rev-vdW-DF2 gives an ordered monolayer of the alkyne C14H26 (R-C≡CH → RCC* + ½ H2, R = dodecyl) on unmodified NiAl (110) surface (remark: not checked against measurements; a small difference, which magnifies errors) a reaction energy per added molecule (on going from 3.46 to 4.33 per nm², negative if favourable) of -2.8 eV.
binary-encounter-Bethe (BEB) theory on G0W0 levels//ωB97X-D3(BJ) predicts that gaseous tBuI (name: tert-butyl iodide) (remark: not checked against measurements) has a total electron-impact ionization cross section at 10 eV of 0.308 Å², a total electron-impact ionization cross section at 12 eV of 1.37 Å², a total electron-impact ionization cross section at 15 eV of 3.47 Å², a total electron-impact ionization cross section at 20 eV of 7.51 Å², a total electron-impact ionization cross section at 30 eV of 13.0 Å² and a total electron-impact ionization cross section at 50 eV of 16.8 Å².
DFT-r2SCAN gives an O atom (bonded to 1 In and 2 Ga; 3.69 Å from the defect) at interstitial H (charge -1; as a hydroxyl; nearest metals Ga at 2.5 Å, In at 2.7 Å, Ga at 2.8 Å, Ga at 3.0 Å and In at 3.1 Å) in a-In-Ga-O (cation ratio In:Ga = 1:2) (remark: not checked against measurements; a learned potential made the glass; metals trap two of the electrons, and in HSE06 such forms are almost never as stable as charge +1; without the cell's charged background, about 0.2 eV higher per unit of positive charge; with the core hole its sign may differ) an initial-state O 1s binding-energy shift (relative to its element's mean in the defect-free film) of -0.32 eV and an initial-state O 1s binding-energy shift (relative to the same atom without the defect) of -0.08 eV.
G0W0@ωB97X-D3(BJ)//ωB97X-D3(BJ) predicts that gaseous WPhF5 (name: pentafluoro(phenyl)tungsten) (remark: not checked against measurements) has a binding energy of occupied level 19 (counted from the highest, with levels of like energy grouped) of 20.1 eV, a binding energy of occupied level 20 (counted from the highest, with levels of like energy grouped) of 24.0 eV, a binding energy of occupied level 21 (counted from the highest, with levels of like energy grouped) of 26.9 eV, a binding energy of occupied level 22 (counted from the highest, with levels of like energy grouped) of 36.3 eV and a binding energy of occupied level 23 (counted from the highest, with levels of like energy grouped) of 37.3 eV.